DFT results

bare (-111) surface of monoclinic ZrO2, surface Zr atom (bonded to 6 O, and to O of the adsorbate; 1.3 Å below the adsorbate-free surface's top heavy atom) beside intact adsorbed EtOH, coverage 0.75 per nm²
functional: HSE06 ΔSCF on r²SCAN+rVV10 geometries
remark: its lab check passed, but had no case like this; its calibration, in a metal, may not carry over; less sure for a transition metal in a compound
core-level Zr 3d5/2 binding energy (from the vacuum level of the adsorbate-free surface, calibrated to one measured line): 186.83 eV